First-principles data

orthorhombic Cd2HgSTe2 [Imm2] | DFT-LDA | enthalpy of formation: -0.34 eV/atom